DFT results

Y₆ZnAl₅ intermetallic (Cmmm) was studied in r2SCAN, where its states at the Fermi level per eV per atom of its element (Y 4d) equals 0.50, its states at the Fermi level per eV per atom of its element (Zn 3d) equals 0.009 and its states at the Fermi level per eV per atom of its element (Al 3p) equals 0.13. BaPdGa₃ intermetallic (I4mm) was studied in r2SCAN, where its states at the Fermi level per eV per atom of its element (Ba 5d) equals 0.49, its states at the Fermi level per eV per atom of its element (Pd 4d) equals 0.21, its states at the Fermi level per eV per atom of its element (Ga 4s) equals 0.057 and its states at the Fermi level per eV per atom of its element (Ga 4p) equals 0.38. Pd₈Cu₂Si (palladium copper silicide) (C2/m) was studied in r2SCAN, where its states at the Fermi level per eV per atom of its element (Pd 4d) equals 0.49, its states at the Fermi level per eV per atom of its element (Cu 3d) equals 0.21 and its states at the Fermi level per eV per atom of its element (Si 3p) equals 0.24. Within r2SCAN, Ti₂PdAl intermetallic (P4/mmm) is found to have a states at the Fermi level per eV per atom of its element (Ti 3d) of 0.76, a states at the Fermi level per eV per atom of its element (Pd 4d) of 0.22 and a states at the Fermi level per eV per atom of its element (Al 3p) of 0.26. Y₅RhPt₂ intermetallic (Pbam) was studied in r2SCAN, where its states at the Fermi level per eV per atom of its element (Y 4d) equals 0.84, its states at the Fermi level per eV per atom of its element (Rh 4d) equals 0.089 and its states at the Fermi level per eV per atom of its element (Pt 5d) equals 0.12. Within r²SCAN+rVV10, La₂SiP (Cmcm) is found to have a states at the Fermi level per eV per atom of its element (La 5d) of 0.66, a states at the Fermi level per eV per atom of its element (La 4f) of 0.043, a states at the Fermi level per eV per atom of its element (Si 3p) of 0.13 and a states at the Fermi level per eV per atom of its element (P 3p) of 0.049. Within r²SCAN+rVV10, Sr6PtBi2 (P-62m) is found to have a states at the Fermi level per eV per atom of its element (Sr 4d) of 0.31, a states at the Fermi level per eV per atom of its element (Pt 5d) of 0.043, a states at the Fermi level per eV per atom of its element (Bi 6s) of 0.008 and a states at the Fermi level per eV per atom of its element (Bi 6p) of 0.11. La₂Pd₃CuGe₄ (lanthanum palladium copper germanide) (P4̄m2) was studied in r2SCAN, where its states at the Fermi level per eV per atom of its element (La 5d) equals 0.59, its states at the Fermi level per eV per atom of its element (La 4f) equals 0.095, its states at the Fermi level per eV per atom of its element (Pd 4d) equals 0.24, its states at the Fermi level per eV per atom of its element (Cu 3d) equals 0.13, its states at the Fermi level per eV per atom of its element (Ge 4s) equals 0.059 and its states at the Fermi level per eV per atom of its element (Ge 4p) equals 0.41. Y₄Ga₂S (yttrium gallium sulfide) (C2/m) was studied in r2SCAN, where its states at the Fermi level per eV per atom of its element (Y 4d) equals 0.64, its states at the Fermi level per eV per atom of its element (Ga 4s) equals 0.011, its states at the Fermi level per eV per atom of its element (Ga 4p) equals 0.19 and its states at the Fermi level per eV per atom of its element (S 3p) equals 0.037. Within r2SCAN, CeRhGa intermetallic (Pnma) is found to have a states at the Fermi level per eV per atom of its element (Ce 5d) of 0.62, a states at the Fermi level per eV per atom of its element (Ce 4f) of 2.37, a states at the Fermi level per eV per atom of its element (Rh 4d) of 0.32, a states at the Fermi level per eV per atom of its element (Ga 4s) of 0.029 and a states at the Fermi level per eV per atom of its element (Ga 4p) of 0.43. Ca₂Au₂ZnIn₃ intermetallic (Cm) was studied in r2SCAN, where its states at the Fermi level per eV per atom of its element (Ca 3d) equals 0.34, its states at the Fermi level per eV per atom of its element (Au 5d) equals 0.059, its states at the Fermi level per eV per atom of its element (Zn 3d) equals 0.007, its states at the Fermi level per eV per atom of its element (In 5s) equals 0.052 and its states at the Fermi level per eV per atom of its element (In 5p) equals 0.41. Co₃Se₂S₂ (C2/m) was studied in r2SCAN, where its states at the Fermi level per eV per atom of its element (Co 3d) equals 0.032, its states at the Fermi level per eV per atom of its element (Se 4p) equals 0.015 and its states at the Fermi level per eV per atom of its element (S 3p) equals 0.011. palladium ditelluride (Pnnm) was studied in r²SCAN+rVV10, where its states at the Fermi level per eV per atom of its element (Pd 4d) equals 0.39, its states at the Fermi level per eV per atom of its element (Te 5s) equals 0.030 and its states at the Fermi level per eV per atom of its element (Te 5p) equals 0.46. Within r2SCAN, Mg₂RhCu₃ intermetallic (R3̄m) is found to have a states at the Fermi level per eV per atom of its element (Rh 4d) of 0.50 and a states at the Fermi level per eV per atom of its element (Cu 3d) of 0.13. La₂Ag₃Sn₂ intermetallic (C2/m) was studied in r2SCAN, where its states at the Fermi level per eV per atom of its element (La 5d) equals 0.94, its states at the Fermi level per eV per atom of its element (La 4f) equals 0.089, its states at the Fermi level per eV per atom of its element (Ag 4d) equals 0.071, its states at the Fermi level per eV per atom of its element (Sn 5s) equals 0.019 and its states at the Fermi level per eV per atom of its element (Sn 5p) equals 0.53. Within r2SCAN, niobium carbide (P6₃/mmc) is found to have a states at the Fermi level per eV per atom of its element (Nb 4d) of 0.55 and a states at the Fermi level per eV per atom of its element (C 2p) of 0.17. Ag₂MnAsSe₄ (I4̄) was studied in r²SCAN+rVV10, where its states at the Fermi level per eV per atom of its element (Ag 4d) equals 0.028, its states at the Fermi level per eV per atom of its element (Mn 3d) equals 0.060, its states at the Fermi level per eV per atom of its element (As 4s) equals 0.063, its states at the Fermi level per eV per atom of its element (As 4p) equals 0.005 and its states at the Fermi level per eV per atom of its element (Se 4p) equals 0.099. Ti₄Zn₂In₃ intermetallic (C2/m) was studied in r2SCAN, where its states at the Fermi level per eV per atom of its element (Ti 3d) equals 0.69, its states at the Fermi level per eV per atom of its element (Zn 3d) equals 0.011, its states at the Fermi level per eV per atom of its element (In 5s) equals 0.017 and its states at the Fermi level per eV per atom of its element (In 5p) equals 0.17. Ti2Cu2Zn (I4/mmm) was studied in r2SCAN, where its states at the Fermi level per eV per atom of its element (Ti 3d) equals 0.52, its states at the Fermi level per eV per atom of its element (Cu 3d) equals 0.069 and its states at the Fermi level per eV per atom of its element (Zn 3d) equals 0.006. Within r2SCAN, Hf4AlSn (I422) is found to have a states at the Fermi level per eV per atom of its element (Hf 5d) of 0.67, a states at the Fermi level per eV per atom of its element (Al 3p) of 0.24, a states at the Fermi level per eV per atom of its element (Sn 5s) of 0.007 and a states at the Fermi level per eV per atom of its element (Sn 5p) of 0.12. Within r²SCAN+rVV10, Tl2MnUTe4 (P2/m) is found to have a states at the Fermi level per eV per atom of its element (Tl 6s) of 0.009, a states at the Fermi level per eV per atom of its element (Tl 6p) of 0.039, a states at the Fermi level per eV per atom of its element (Mn 3d) of 0.017, a states at the Fermi level per eV per atom of its element (U 6d) of 0.076, a states at the Fermi level per eV per atom of its element (U 5f) of 1.23 and a states at the Fermi level per eV per atom of its element (Te 5s) of 0.005. Sr₂Cu₇ intermetallic (R3̄m) was studied in r2SCAN, where its states at the Fermi level per eV per atom of its element (Sr 4d) equals 0.69 and its states at the Fermi level per eV per atom of its element (Cu 3d) equals 0.097. Within r2SCAN, Zr₃Ni₂CuAl₃ intermetallic (P6̄2m) is found to have a states at the Fermi level per eV per atom of its element (Zr 4d) of 0.71, a states at the Fermi level per eV per atom of its element (Ni 3d) of 0.42, a states at the Fermi level per eV per atom of its element (Cu 3d) of 0.079 and a states at the Fermi level per eV per atom of its element (Al 3p) of 0.20. Within r2SCAN, PdAgAu₄ intermetallic (P1̄) is found to have a states at the Fermi level per eV per atom of its element (Pd 4d) of 0.35, a states at the Fermi level per eV per atom of its element (Ag 4d) of 0.042 and a states at the Fermi level per eV per atom of its element (Au 5d) of 0.085. La₆Ge₂PS₃ (C2/m) was studied in r²SCAN+rVV10, where its states at the Fermi level per eV per atom of its element (La 5d) equals 0.30, its states at the Fermi level per eV per atom of its element (La 4f) equals 0.043, its states at the Fermi level per eV per atom of its element (Ge 4s) equals 0.001, its states at the Fermi level per eV per atom of its element (Ge 4p) equals 0.15, its states at the Fermi level per eV per atom of its element (P 3p) equals 0.046 and its states at the Fermi level per eV per atom of its element (S 3p) equals 0.038. Within r2SCAN, Mg₄PtSn intermetallic (C2/c) is found to have a states at the Fermi level per eV per atom of its element (Pt 5d) of 0.11, a states at the Fermi level per eV per atom of its element (Sn 5s) of 0.042 and a states at the Fermi level per eV per atom of its element (Sn 5p) of 0.46. Within r2SCAN, La₂Pt₄Sn₃Ge (lanthanum platinum tin germanide) (P4̄m2) is found to have a states at the Fermi level per eV per atom of its element (La 5d) of 0.80, a states at the Fermi level per eV per atom of its element (La 4f) of 0.11, a states at the Fermi level per eV per atom of its element (Pt 5d) of 0.32, a states at the Fermi level per eV per atom of its element (Sn 5s) of 0.050, a states at the Fermi level per eV per atom of its element (Sn 5p) of 0.44 and a states at the Fermi level per eV per atom of its element (Ge 4s) of 0.087. Within r2SCAN, La₂Rh₄PdAs₃ (lanthanum rhodium palladium arsenide) (P4̄m2) is found to have a states at the Fermi level per eV per atom of its element (La 5d) of 0.39, a states at the Fermi level per eV per atom of its element (La 4f) of 0.063, a states at the Fermi level per eV per atom of its element (Rh 4d) of 0.47, a states at the Fermi level per eV per atom of its element (Pd 4d) of 0.56, a states at the Fermi level per eV per atom of its element (As 4s) of 0.017 and a states at the Fermi level per eV per atom of its element (As 4p) of 0.32. Sc₈CP₃Te₃ (R3̄m) was studied in r2SCAN, where its states at the Fermi level per eV per atom of its element (Sc 3d) equals 1.24, its states at the Fermi level per eV per atom of its element (C 2p) equals 0.037, its states at the Fermi level per eV per atom of its element (P 3p) equals 0.070, its states at the Fermi level per eV per atom of its element (Te 5s) equals 0.007 and its states at the Fermi level per eV per atom of its element (Te 5p) equals 0.093. Within r2SCAN, Sc₅Mg₄Zr intermetallic (P4/mmm) is found to have a states at the Fermi level per eV per atom of its element (Sc 3d) of 1.28 and a states at the Fermi level per eV per atom of its element (Zr 4d) of 1.12. Within r²SCAN+rVV10, KRuP (P4/nmm) is found to have a states at the Fermi level per eV per atom of its element (Ru 4d) of 0.48 and a states at the Fermi level per eV per atom of its element (P 3p) of 0.25. BaCuMgTe3 (Cmcm) was studied in r²SCAN+rVV10, where its states at the Fermi level per eV per atom of its element (Ba 5d) equals 0.12, its states at the Fermi level per eV per atom of its element (Cu 3d) equals 0.50, its states at the Fermi level per eV per atom of its element (Te 5s) equals 0.005 and its states at the Fermi level per eV per atom of its element (Te 5p) equals 0.76.